Simulation summary

- *BH2N(C(CH3)(NCH3))(CH3) → *BHN(C(CH3)(NCH3))(CH3) + *H over Ni(111): r²SCAN+rVV10//rev-vdW-DF2 (remark: not checked against measurements) reaction energy (each species adsorbed separately) 0.07 eV
- the reaction Ti(N(CH3)2)(NH2)(Cp)* → Ti(N(CH3)2)Cp(NH)* + H* on N/Ti-terminated TiN(100): rev-vdW-DF2 (remark: this method puts whole depositions too far uphill) reaction energy (each species adsorbed separately) 0.34 eV
- a-Si3N4 with 4.3 NH2/nm² and 4.3 NH/nm², reaction [C5H7O2]* + Mo(C6H6)2 → [C5H7O2]Mo(C6H6)* + C6H6 at a full inhibitor layer of acetylacetone (enol) (bound by Hacac + NH2* → C5H7O2* + NH3; 3.4 per nm²), 1.16 nm² cell: rev-vdW-DF2//r²SCAN+rVV10 (remark: not checked against measurements; a structure isn't fully relaxed; its edge-sharing tetrahedra may be unusually reactive; one patch of a glass that a learned potential made; the slab has a lower form) reaction energy (from the separated reactants to the adsorbed products) 0.68 eV, reaction energy (from the separated reactants to the separated products) 1.11 eV
- the reaction CF2O* → CF2* + O* on Rh(111): r²SCAN+rVV10//rev-vdW-DF2 (remark: not checked against measurements; the slab's lower magnetic state isn't used) reaction energy (each species adsorbed separately) -0.09 eV
- elementary step Ru(acac)2* + O* → Ru(CH3C(O)CHC(CH2)O)(acac)* + OH* over Ru(10-11), acac: acetylacetonate: RPBE//rev-vdW-DF2 (remark: this method puts whole depositions too far uphill) reaction energy (each species adsorbed separately) 0.21 eV
- CHCHC(CHC)CHCH(a) → CHCHC(CHC)CHC(a) + H(a) on the Co(0001) facet: rev-vdW-DF2 (remark: not checked against measurements) reaction energy (each species adsorbed separately) -0.01 eV
- m-ZrO2(-111) hydroxylated with 4.5 bridging OH nm⁻², reaction Zr(NMe2)4 → Zr(NMe2)3* + NMe2* (Zr(NMe2)4 = tetrakis(dimethylamido)zirconium) at a full inhibitor layer of acetic acid (bound by AcOH + OH* → C2H3O2* + H2O; 4.5 per nm²), less one molecule per cell,, 1.33 nm² cell: optB88-vdW//r²SCAN+rVV10 (remark: not checked against measurements; in the adsorbed product the ligand only bridges to the surface) reaction energy (from the separated reactants to the adsorbed products) -0.25 eV
- clean (001) surface of silicon with 2×1 periodicity, reaction GeH4(g) → GeH3* + H* (dissociative adsorption) at neighbouring atoms of two dimers in one row (bare Si and bare Si), 2.36 nm² cell: rev-vdW-DF2//r²SCAN+rVV10 (remark: not checked against measurements; other bonds change too; the product isn't quite the equation's) reaction energy (from the separated reactants to the product) -1.62 eV
- fragmentation of surface-bound RuCl(CO) into RuCl and CO adsorbates on Al-terminated RuAl(100) after preadsorption of 5.6 × 10¹⁴ I atoms/cm², 1.07 nm² cell: r²SCAN+rVV10//rev-vdW-DF2 (remark: this method puts whole depositions too far uphill; the surface itself rearranges) reaction energy (each species adsorbed separately) 1.00 eV
- a-TiO2 slab with 4.1 surface OH per nm², reaction Mo(NtBu)2(NMe2)2 → Mo(NtBu)2(NMe2)* + NMe2* (Mo(NtBu)2(NMe2)2 = bis(tert-butylimido)bis(dimethylamido)molybdenum), 1.46 nm² cell: optB88-vdW//r²SCAN+rVV10 (remark: not checked against measurements; one patch of a glass that a learned potential made) reaction energy (from the separated reactants to the adsorbed products) -1.66 eV
- the reaction RuH2(PF3)* → RuH(PF3)* + H* on Ru/Si-terminated CsCl-type RuSi(110): RPBE//rev-vdW-DF2 (remark: this method puts whole depositions too far uphill) reaction energy (each species adsorbed separately) 0.24 eV
- bare Cu(111), reaction [C6H6N]* + HfCp(NMe2)3 → NMe2* + [C6H6N]Hf(C5H5)(NMe2)2 (HfCp(NMe2)3 = (cyclopentadienyl)tris(dimethylamido)hafnium) at a full inhibitor layer of aniline (bound by aniline → C6H6N* + ½ H2; 5.4 per nm²), less one molecule per cell,, 1.48 nm² cell: r²SCAN+rVV10 (remark: not checked against measurements; a surface atom is drawn up, over an unknown barrier) reaction energy (from the separated reactants to the adsorbed products) 0.67 eV, reaction energy (from the separated reactants to the separated products) 1.48 eV